DFT results

Crystal & Space group & Case & Method & Remark & Result \\
\hline
In$_2$BP$_3$ & I-4m2 & - & rev-vdW-DF2 & - & V/N 20.8 Å³/atom \\
Mg2Au4SeS7 & P1 & - & PBEsol0 & - & enthalpy of mixing ΔH$_{mix}$ from the I41/a end members MgAu$_2$Se$_4$ and MgAu$_2$S$_4$ 2.749 meV atom⁻¹ \\
Cu$_4$RhPtMg$_2$ & I4/mmm & - & HSEsol & - & V/N 13.2 Å³/atom \\
TaCoAl & Imma & - & MACE-MPA-0 (machine-learned potential) & - & Hill-averaged shear modulus G$_H$ 94.16 GPa; isotropic Young's modulus in the Voigt–Reuss–Hill (VRH) scheme 243.2 GPa; ν$_H$ 0.291; longitudinal sound velocity v$_l$ (polycrystalline) 5.501 km/s; polycrystalline transverse sound velocity 2.985 km/s; Debye temperature derived from elastic moduli 411.6 K \\
MgMnNi4Au2N2 & I4/mmm & -1% biaxial strain in the (100) plane & r2SCAN meta-GGA & not the ground state & lowest q = 0 optical phonon frequency ν$_{opt}$ (minus sign if imaginary) 71.52 cm⁻¹ \\
CdZn2O3 & P63mc & - & r2SCAN meta-GGA & without LO-TO splitting & ω$_{max}$(Γ) 582 cm⁻¹ \\
BaSrAuAg & F-43m & - & r2SCAN meta-GGA & - & E$_f$ -0.48 eV/atom \\
Cd5PbSe4Te2 & P3m1 & - & DFT (PBEsol) & - & E$_f$ -0.43 eV/atom \\
BiLaNa$_2$Se$_4$ & P2/m & - & DFT (PBEsol) & - & direction-averaged hole mass m$_h$ (harmonic mean) 0.465 mₑ; Hill-averaged shear modulus G$_H$ 21.07 GPa; isotropic Young's modulus in the Voigt–Reuss–Hill (VRH) scheme 53.00 GPa; ν$_H$ 0.258; longitudinal sound velocity v$_l$ (polycrystalline) 3.443 km/s \\
La4AuAl & P4/mmm & - & DFT (PBEsol) & - & V/N 27.6 Å³/atom \\
Al$_2$Mg$_2$Se$_3$Te$_2$ & P-3m1 & - & B1WC & - & calculated band gap 2.61 eV \\
In4GaP4Sb & Imm2 & at 1.5 GPa & PET-MAD-S 1.6 (machine-learned potential) & - & V/N 25.6 Å³/atom \\
Bi$_2$Mn$_2$Ca & P-3m1 & - & HISS & not the ground state & lowest q = 0 optical phonon frequency ν$_{opt}$ (minus sign if imaginary) 52.72 cm⁻¹ \\
Sn$_2$Ag$_2$CaBa & Imm2 & (100) plane strained biaxially by -2.25% & DFT (PBEsol) & without LO-TO splitting & ω$_{max}$(Γ) 164 cm⁻¹ \\
SnGe$_4$SSe$_4$ & R3m & - & WC & doubtful: it includes the strain energy of another functional's geometry & E$_f$ -0.34 eV/atom \\
SrGe2S3 & P-3m1 & - & GW (G0W0@PBE) & - & calculated band gap 1.43 eV \\